{"compound": "β-Si3N4(0001) (6.0 NH2/nm², 6.0 NH/nm²)", "system": "N atom (in C9H17N2Zr; bonded to 2 C and Zr; accepting an H bond from N; one of 2 alike) of the adsorbed product of the step N-H* + ZrCp(NMe2)3 → N-Zr(C5H5)(NMe2)2* + HNMe2, areal coverage of 0.67 per square nanometer", "method": "r²SCAN on r²SCAN+rVV10 geometries", "remark": "the product may have lower forms", "N Bader charge (ground state) [e]": -1.29, "Q_Bader of N (final state, incl. core-hole charge) [e]": -1.21, "Bader electron gain ΔN of the adsorbate in response to core ionization (overestimates the transferred charge)": 0.14, "range of initial-state N 1s core-level shifts among like atoms (max − min) [eV]": 0.19}
{"compound": "a-SiO2 with CH3 bonded to surface Si at 4.1 groups/nm²", "system": "N atom (in a molecule with no bond to the surface; bonded to H, C and N; donating an H bond to O) of intact adsorbed 1,2,4-triazole, areal coverage of 0.69 per square nanometer", "method": "r²SCAN on r²SCAN+rVV10 geometries", "remark": "one small patch, and a learned potential made the glass", "N Bader charge (ground state) [e]": -0.91, "Q_Bader of N (final state, incl. core-hole charge) [e]": -1.02, "Bader electron gain ΔN of the adsorbate in response to core ionization (overestimates the transferred charge)": 0.10}
{"compound": "hexagonal gallium(III) nitride", "system": "S-vacancy pair (S_N–V_N), in the q = 0 charge state", "method": "r2SCAN meta-GGA", "mean Bader charge per atom for 2 N atoms lying 3.4 Å from the defect center [e]": -1.59, "mean Bader charge per atom for 2 Ga atoms lying 3.4 Å from the defect center [e]": 1.54, "q_Bader(N) for one atom 4.1 Å from the defect center [e]": -1.62, "q_Bader(N) for one atom 4.2 Å from the defect center [e]": -1.61, "mean Bader charge per atom for 2 N atoms lying 4.4 Å from the defect center [e]": -1.60, "mean Bader charge per atom for 2 N atoms lying 4.7 Å from the defect center [e]": -1.61}